We ran rev-vdW-DF2 on the reaction Ni(CH3C(CH2)CH3)Cl* → NiCl* + CH3C(CH2)CH3* on Al-terminated NiAl(100) (remark: this method missed its lab check; a bond is so stretched that an adsorbate may be little more than its pieces; the barrier may be too low, as DFT didn't follow the whole path) and found that its E_a from the adsorbed reactant is 0.61 eV.
When the recoil ejection of H from the surface of reconstructed amorphous Al2O3 with OH (outward normal impulse on an outermost hydrogen atom bound to 1 surface oxygen atom, 1.11 nm² simulation cell at 0 K) is calculated with PBEsol on r²SCAN geometries (remark: not checked against measurements; a learned potential made the glass), the vertical dissociation energy for removing a neutral hydrogen atom at fixed geometry is 5.68 eV.
When the reaction CCHCHCHC* → CHCHCHC* + C* on Ru/Si-terminated CsCl-type RuSi(110) precovered with 14.4 Si per nm² (surface cell area 0.97 nm²) is calculated with RPBE//rev-vdW-DF2 (remark: the barrier may be too high, as the path starts above the reactants' lowest state; the surface itself rearranges; the layer rearranges into a higher form than its reference, and a lower one may exist), the transition-state destabilization relative to the clean surface, both energies referenced to the gas (positive = less stable) is -1.18 eV.
When a perfect crystal of C11b MoSi2 (stretched perpendicular to the (103) plane at 0 K, zero lateral and shear strain, smallest unit cell, which cannot slip, positive values tensile) is calculated with DFT-r2SCAN, the σ_n at ε = 0% is 0.0 GPa, the σ_n at ε = 3% is 13.8 GPa, the σ_n at ε = 6% is 24.6 GPa, the σ_n at ε = 9% is 32.6 GPa, the σ_n at ε = 12% is 37.8 GPa and the σ_n at ε = 15% is 40.4 GPa.
When a N–Cd defect pair (N(P)–Cd(Ga)) in cubic GaP (trigonal C_3v center, charge q = -1) is calculated with HSE06 at r²SCAN's lattice, the average N–Ga bond length (3 bonds of the defect N, 64-site supercell, single k-point) is 1.987 Å.
We ran DFT (LDA) on Gd,Si-codoped t-HfO2 (P42/nmc) with 12.5% Gd and 6.25% Si on the cation sublattice and 3.12% of O sites vacant for charge compensation (stress-free, Hf26Gd4Si2O62 SQS supercell, one configuration) (remark: the same calculation in r2SCAN+rVV10 missed its lab check; the polar phase is strongly distorted; the tetragonal cell is distorted, and is tetragonal only on average) and found that its energy relative to the polar orthorhombic Pca2_1 phase is -73.6 meV per formula unit.
When the reaction MoO2Cl2* → MoOCl2* + O* on Mo(321) precovered with 16.2 B per nm² (1.11 nm² cell) is calculated with harmonic transition-state theory on rev-vdW-DF2 (remark: this method missed its lab check on clean surfaces' barriers; it may split as it lands; the search may have missed a lower arrangement of the layer; may be too fast, as any rise to the separated fragments isn't counted), the log10 k_fwd (s⁻¹) at 200 °C is 1.5, the log10 k_fwd (s⁻¹) at 300 °C is 3.5 and the log10 k_fwd (s⁻¹) at 400 °C is 5.0.
When a free-standing (001) film of 6 cation layers cut from monoclinic (P21/c) ZrO2 (2×1 cell, bare, doped with 2 Y for Zr and 1 O vacancy per 54 Å² cell, dopants in the outermost cation layer) is calculated with r²SCAN+rVV10 (remark: not checked against measurements), the average bond-vector distortion on doping, cation layer 1 counted from the dopant side is 0.66 Å, the average bond-vector distortion on doping, cation layer 2 counted from the dopant side is 0.29 Å, the average bond-vector distortion on doping, cation layer 3 counted from the dopant side is 0.14 Å, the average bond-vector distortion on doping, cation layer 4 counted from the dopant side is 0.07 Å, the average bond-vector distortion on doping, cation layer 5 counted from the dopant side is 0.05 Å and the average bond-vector distortion on doping, cation layer 6 counted from the dopant side is 0.04 Å.